MACE-MPA-0 (machine-learned potential) predicts that a Li-on-Mg substitution in akimotoite (MgSiO3) (1 in 8) has a ΔE_sub of 1.49 eV. r2SCAN+D3(BJ)-ATM predicts that the (010) surface of HfSiO4 (space group Cmmm, orthorhombic) (9.8 Å film) has an electron affinity χ of 5.43 eV.